DFT results

## trigonal GaIn₂P₃ [P3m1, No. 156]
PBEsol results
elastic constant C33: 140.8 GPa
elastic constant C44: 32.27 GPa
Poisson's ratio (Hill average): 0.279
Vickers hardness (empirical estimate): 5.521 GPa
longitudinal speed of sound in a polycrystal: 5.096 km/s
transverse speed of sound in a polycrystal: 2.820 km/s